Computed values

Task: estimate the r²SCAN result for an O atom (bonded to 2 Ga and 1 Zn; 2.91 Å from the defect) at an O vacancy (charge 0; the missing O was bonded to 1 In, 1 Ga and 1 Zn; nearest metals In at 1.7 Å, Ga at 1.7 Å, Zn at 2.4 Å, Ga at 3.0 Å and Zn at 3.7 Å) in low-density amorphous InGaZnO4 (4.75 g/cm³) (remark: such values missed their lab check; a learned potential made the glass).
Answer: nuclear quadrupole coupling constant C_Q of ¹⁷O 4.96 MHz and electric field gradient asymmetry parameter 0.37